With r2SCAN, we obtain for Ba₂AgAl₃Ge₄ [P4̄m2, no. 115] an ε1 at 633 nm of 6.9 and an imaginary part of the dielectric function at 633 nm of 22.

With r2SCAN, we obtain for PuGa₄ [Imma, no. 74] an ε1 at 633 nm of -8.2 and an imaginary part of the dielectric function at 633 nm of 38.

Calculations on Mg₃TiIr₄ [P4/mmm, no. 123] with r2SCAN yield an ε1 at 633 nm of 6.6 and an imaginary part of the dielectric function at 633 nm of 24.

Calculations on Hf₂Pt₃ [Cmcm, no. 63] with r2SCAN yield an ε1 at 633 nm of 5.6 and an imaginary part of the dielectric function at 633 nm of 8.3.

With r2SCAN, we obtain for Sr₂Ir₃ZnSi₄ [P4̄m2, no. 115] an ε1 at 633 nm of -10 and an imaginary part of the dielectric function at 633 nm of 11.

With r2SCAN, we obtain for La₄Pd₁₂Si [Im3̄m, no. 229] an ε1 at 633 nm of 9.5 and an imaginary part of the dielectric function at 633 nm of 14.

Calculations on MoSnSb [Fddd] with r2SCAN yield an ε1 at 633 nm of 12 and an imaginary part of the dielectric function at 633 nm of 18.

With r2SCAN, we obtain for SrYMg₂ [P4/mmm, no. 123] an ε1 at 633 nm of -3.2 and an imaginary part of the dielectric function at 633 nm of 11.